Simulation summary

a bilayer of GaSe-type Ga2SSe (S-Ga-Ga-Se from the bottom) on H-MoTe2 midway between AbA BccB and AbA CaaC stacking (sites lettered from the bottom, anions in capitals, strained to a common lattice) was studied in HSE06-D3(BJ) on r2SCAN+rVV10 geometries (remark: not checked against measurements; sensitive to the layer spacing, which this method didn't relax), where its energy relative to AbA BccB stacking equals 33.55 meV per unit cell.